First-principles data

compound; space group; system; method; result
thorium germanide Th2Ge; -; film, in (101) orientation,, around 12 angstroms thick, outermost germanium swapped out for gallium; HSE06 hybrid DFT; density of states within about 0.2 eV of the Fermi level 0.753 states/eV per atom
intermetallic AgAl; -; film, in (100) orientation,, ≈9-Å-thick layer, film plane {110} in the underlying cubic frame, outermost Al exchanged for In; r2SCAN meta-GGA; work function 4.1 eV
intermetallic Pu2Rh2In; P4/mbm, #127; (100) facet, 11.1 Å thick film; DFT-LDA; surface energy 1.7 J/m2
tantalum arsenide TaAs2; -; film, in (101) orientation,, around 10 angstroms thick, outermost arsenic swapped out for phosphorus; GGA-PBEsol; work function 5.1 eV
Pb2Cd2Sn4Te3S5; Cm; -; GGA-PBEsol; "mean distance from Te to its 6 nearest neighbours 3.073 Å; mean distance from S to its 6 nearest neighbours 2.978 Å"
intermetallic CoPd3Ni4; C2/m, #12; -; r2SCAN+rVV10; "density of states within about 0.4 eV of the Fermi level 1.028 states/eV per atom; spin polarisation near the Fermi level -71.71 %; largest spin moment on one atom 2.194 μB"
gallium aluminum nitride GaAl4N5; I-4, #82; -; HSE06 hybrid DFT; energy of formation -1.3 eV/atom
Mg2Zn2S3Se; Pm; neutral Mg vacancy (next to 4 S), 32-atom cell; r2SCAN meta-GGA; "net spin moment of the cell 1.923 μB; largest spin moment on one atom 0.280 μB"